Compound & Space group & Functional & Result \\
\hline
CaPd₃PtB & P6/mmm & r2SCAN meta-GGA & intraband plasma frequency 4.02 eV; RMS Fermi velocity 5.68 ×10⁵ m/s; resistivity–mean free path product (ρλ) 18.2 ×10⁻¹⁶ Ω m²; ħω_p,min 3.54 eV; Drude plasma energy (maximum over directions) 4.83 eV; product of resistivity and electron mean free path along the most favourable axis 13.1 ×10⁻¹⁶ Ω m² \\
K2SeCl2F4 & I4/mmm & r2SCAN meta-GGA & NN Se–F separation 1.93 Å; NN Se–Cl separation 2.43 Å; NN K–F separation 3.15 Å \\
ScGa5 & Cmmm & r2SCAN meta-GGA & spectral width of the hyperbolic regime 0.00 eV; mean ε2 over 800–2500 nm (interband only, no Drude term) 78 \\
BaAg2In & R-3m & r2SCAN meta-GGA & on-site magnetic moment m_In 0.05 μ_B \\